DFT-r2SCAN gives Ca substituting for Cu in L12 AuCu3 (Pm-3m) (1 in 24) a density of electronic states g(E) within roughly 0.4 eV on either side of the Fermi level of 0.295 states/eV per atom. r2SCAN+SOC predicts that aluminum replacing zinc (Al_{Zn}) in cubic CaMgYZn (F-43m) (1/8 substitution) has a density of electronic states g(E) within roughly 0.4 eV on either side of the Fermi level of 0.638 states/eV per atom. DFT-r2SCAN predicts that tetragonal Pd5AuCu2 (I4/mmm) has a density of electronic states g(E) within roughly 0.4 eV on either side of the Fermi level of 0.818 states/eV per atom. rMS-RPBEl predicts that a neutral oxygen monovacancy (V_{O}) (site 3 of 3) in monoclinic SrPdPO5 (C2/c) (32-site supercell) has a density of electronic states g(E) within roughly 0.4 eV on either side of the Fermi level of 0.294 states/eV per atom. HSEsol gives tetragonal LaSc2Zn (P4/mmm) a density of electronic states g(E) within roughly 0.4 eV on either side of the Fermi level of 0.858 states/eV per atom. HSEsol gives a neutral copper-on-germanium antisite defect (Cu_{Ge}) (site 1 of 3) in tetragonal Ca2Cu3AlGe4 (P-4m2) (30-site supercell) a density of electronic states g(E) within roughly 0.4 eV on either side of the Fermi level of 0.219 states/eV per atom. DFT-HSE06 predicts that tetragonal Ti2VCN2 (I4mm) has a density of electronic states g(E) within roughly 0.4 eV on either side of the Fermi level of 0.358 states/eV per atom. DFT-PBEsol predicts that Pb substituting for Si in FeSi2 (P4/mmm) (1 in 16) has a density of electronic states g(E) within roughly 0.4 eV on either side of the Fermi level of 0.449 states/eV per atom. rVV10 predicts that triclinic Ta2W4PS9Se2 (P1) (small pair separation) has a density of electronic states g(E) within roughly 0.4 eV on either side of the Fermi level of 0.328 states/eV per atom and a pair interaction energy (negative = attractive) of -0.660 eV. DFT-r2SCAN predicts that FeRh2Co (I-4m2) has a density of electronic states g(E) within roughly 0.4 eV on either side of the Fermi level of 0.945 states/eV per atom, a DOS spin polarization near EF of -20.68 % and a maximum site-projected spin moment of 3.261 μ_B. r2SCAN+D3(BJ)-ATM gives a neutral lanthanum monovacancy (V_{La}) in rhombohedral BaLa2Pt (R-3m) (28-site supercell) a density of electronic states g(E) within roughly 0.4 eV on either side of the Fermi level of 1.245 states/eV per atom. rev-vdW-DF2 gives a neutral carbon-on-silicon antisite defect (C_{Si}) (site 1 of 2) in hexagonal MoSi2C3 (P63mc) (48-site supercell) a density of electronic states g(E) within roughly 0.4 eV on either side of the Fermi level of 0.315 states/eV per atom. HSE03 predicts that lanthanum replacing tantalum (La_{Ta}) (site 2 of 2) in 1T'-TaTe2 (C2/m) (5.56% La-doped) (remark: doubtful: the cells may differ in a second way, such as a distortion that only some of them made, so their differences needn't come from the stated change) has a density of electronic states g(E) within roughly 0.4 eV on either side of the Fermi level of 0.352 states/eV per atom. r2SCAN+SOC predicts that a neutral Sc vacancy (next to 3 Ga and 4 Si) in Sc4Ga3Si (Pmm2) (32-atom cell) has a density of electronic states g(E) within roughly 0.4 eV on either side of the Fermi level of 0.649 states/eV per atom. DFT-r2SCAN gives tetragonal Ag4Cu (I4/mmm) a density of electronic states g(E) within roughly 0.4 eV on either side of the Fermi level of 0.251 states/eV per atom. DFT-r2SCAN predicts that a neutral tantalum-on-titanium antisite defect (Ta_{Ti}) in tetragonal Ta2TiO6 (P42/mnm) (36-site supercell) has a density of electronic states g(E) within roughly 0.4 eV on either side of the Fermi level of 0.219 states/eV per atom, a DOS spin polarization near EF of 21.16 %, a total magnetic moment per cell of 0.899 μ_B and a maximum site-projected spin moment of 0.618 μ_B. BEEF-vdW predicts that orthorhombic Y2Ni2Al (Immm) has a density of electronic states g(E) within roughly 0.4 eV on either side of the Fermi level of 0.805 states/eV per atom. DFT-PBEsol gives nitrogen replacing carbon (N_{C}) in cubic Hf2Ru6C (Fm-3m) (1/4 substitution) a density of electronic states g(E) within roughly 0.4 eV on either side of the Fermi level of 0.981 states/eV per atom. optB88-vdW predicts that indium replacing tin (In_{Sn}) in trigonal NbSnS2Se2 (P-3m1) (1/4 substitution) has a density of electronic states g(E) within roughly 0.4 eV on either side of the Fermi level of 0.428 states/eV per atom. DFT-r2SCAN predicts that SrPtGa (P63/mmc) has a density of electronic states g(E) within roughly 0.4 eV on either side of the Fermi level of 0.552 states/eV per atom. DFT-PBEsol gives a neutral oxygen monovacancy (V_{O}) (site 2 of 3) in monoclinic Li4Fe3CoO8 (C2/m) (32-site supercell) (remark: doubtful: the cells may be in different spin or electronic states, so their differences needn't come from the stated change) a density of electronic states g(E) within roughly 0.4 eV on either side of the Fermi level of 0.450 states/eV per atom, a DOS spin polarization near EF of -58.28 %, a total magnetic moment per cell of 13.96 μ_B and a maximum site-projected spin moment of 3.286 μ_B. AM05 gives a neutral lanthanum monovacancy (V_{La}) in cubic BaLaAl2O6 (Fm-3m) (40-site supercell) a density of electronic states g(E) within roughly 0.4 eV on either side of the Fermi level of 0.750 states/eV per atom. DFT-HSE06 gives chlorine replacing oxygen (Cl_{O}) in cubic Zr3Al2O (P4132) (1/4 substitution) a density of electronic states g(E) within roughly 0.4 eV on either side of the Fermi level of 0.306 states/eV per atom. DFT-PBEsol predicts that a neutral gold-on-zinc antisite defect (Au_{Zn}) (site 1 of 3) in tetragonal Ba2Au3Zn4Ge (P-4m2) (30-site supercell) has a density of electronic states g(E) within roughly 0.4 eV on either side of the Fermi level of 0.448 states/eV per atom. DFT-r2SCAN gives I substituting for Te in Pd5Ag2Te (I4mm) (1 in 4) a density of electronic states g(E) within roughly 0.4 eV on either side of the Fermi level of 0.445 states/eV per atom. r2SCAN+rVV10 predicts that a neutral Ga-on-Fe antisite (site 3 of 3) in Fe3Co4Ga (P4/mmm) (32-atom cell) has a density of electronic states g(E) within roughly 0.4 eV on either side of the Fermi level of 0.291 states/eV per atom, a DOS spin polarization near EF of 10.84 %, a total magnetic moment per cell of 54.95 μ_B and a maximum site-projected spin moment of 3.046 μ_B. DFT-HSE06 predicts that a neutral silicon monovacancy (V_{Si}) in ThCr2Si2-type SrCo2Si2 (25-site supercell) has a density of electronic states g(E) within roughly 0.4 eV on either side of the Fermi level of 0.318 states/eV per atom. SG4 gives a neutral magnesium-on-yttrium antisite defect (Mg_{Y}) (site 1 of 2) in monoclinic MgY8S4 (C2/m) (26-site supercell) a density of electronic states g(E) within roughly 0.4 eV on either side of the Fermi level of 0.754 states/eV per atom. DFT-r2SCAN gives triclinic MnAl10Au2 (P1) (small pair separation) a density of electronic states g(E) within roughly 0.4 eV on either side of the Fermi level of 0.372 states/eV per atom, a DOS spin polarization near EF of -25.57 %, a total magnetic moment per cell of 2.441 μ_B and a maximum site-projected spin moment of 2.800 μ_B. DFT-PBEsol predicts that tetragonal TiVS4 (I41md) has a density of electronic states g(E) within roughly 0.4 eV on either side of the Fermi level of 0.569 states/eV per atom and a largest normal-mode wavenumber at the simulation cell's Brillouin-zone center of 416.2 cm^-1. DFT-PBEsol gives tetragonal Mg3HfPd4 (P4/mmm) a density of electronic states g(E) within roughly 0.4 eV on either side of the Fermi level of 0.497 states/eV per atom. r2SCAN+D3(BJ) predicts that monoclinic HfMoS2Te2 (Cm) has a density of electronic states g(E) within roughly 0.4 eV on either side of the Fermi level of 0.371 states/eV per atom.